Simulation summary

crystal	case	functional	remark	log₁₀ D_q (cm² s⁻¹), q = +1, at 100 °C	log₁₀ D_q (cm² s⁻¹), q = +1, at 200 °C	log₁₀ D_q (cm² s⁻¹), q = +1, at 300 °C	log₁₀ D_q (cm² s⁻¹), q = +1, at 400 °C
interstitial hydrogen in low-density amorphous InGaZnO4 (5.53 g/cm³)	mean over samples	DD-PBE0 + transition-state theory with r2SCAN prefactors	a learned potential made the glass; the activation energy is too high, to judge by measurements	-19.3	-15.5	-13.1	-11.4